Simulation summary

Crystal & Space group & Theory & Result \\
\hline
hexagonal Ti2TaC & #194 & OFR2 & density of states N(E) averaged over approximately EF ± 0.2 eV 0.894 states/eV per atom \\
orthorhombic Na2CuSbS4 & #38 & r2SCAN & enthalpy of formation -0.53 eV atom⁻¹ \\